SevenNet-0 (machine-learned potential) gives AlTaSeS3 (space group C2/m) (remark: doubtful: it includes the strain energy of another functional's geometry) an AlTaS₄–AlTaSe₄ mixing energy (P2/m endmembers as reference) of 4.257 meV atom⁻¹.
rev-vdW-DF2 gives AlTaSe₂S₂ (space group P1̄) (remark: doubtful: the cell and its end members may not have kept one structure) an AlTaS₄–AlTaSe₄ mixing energy (P2/m endmembers as reference) of 4.774 meV atom⁻¹.
SevenNet-0 (machine-learned potential) predicts that AlTaSe₃S (space group C2/m) (remark: doubtful: it includes the strain energy of another functional's geometry) has an AlTaS₄–AlTaSe₄ mixing energy (P2/m endmembers as reference) of 7.164 meV atom⁻¹.